Calculated properties

Within DFT (PBEsol), bcc wolfram is found to have an electron-phonon interaction constant lambda of 0.300 and an electron MFP at 300 K of 17.25 nm. In the lab, W (Im-3m) shows an electron–phonon coupling constant of 0.26 (femtosecond pump-probe reflectivity). Lu$_{3}$GaN (Pm-3m) (using the Sc$_{3}$GaN cell parameters) was studied in DFT (PBEsol), where its electron-phonon interaction constant lambda equals 0.244 and its electron MFP at 300 K equals 10.36 nm.